Computed values

Au4Si(001) surface (C2221), 3.9 Å slab
functional: HSE
remark: doubtful
work function Φ: 4.67 eV

HfNi2Si3Ti2 (Pm)
functional: r2SCAN+rVV10
density of states within about 0.4 eV of the Fermi energy: 0.782 states/eV per atom

PdPt2NiGe2 (P3m1), (11-20) surface, 8.0 Å film
functional: HSE
computed bandgap: 0.00 eV

In4GaBAs6 (P1), Ge substituting for B, 1 in 4
functional: PET-OMat-S (machine-learned potential)
energy of substitution: -1.88 eV

Y4HfN5 (I4/m)
functional: GGA-PBEsol
formation energy per atom: -1.94 eV atom⁻¹

Fe2OTe3Zn2 (P2221), neutral oxygen-site vacancy, calculated in a cell of 32 atoms
functional: PBEsol+DMFT
max. long-lived d moment (PM state): 2.364 Bohr magnetons
largest unscreened (instantaneous) d-shell local moment: 2.628 Bohr magnetons

CSe3Te4Y8 (R-3m)
functional: r²SCAN
density of states within about 0.4 eV of the Fermi energy: 0.342 states/eV per atom

C2Ta3 (R-3m)
functional: r²SCAN
density of states within about 0.2 eV of the Fermi energy: 0.268 states/eV per atom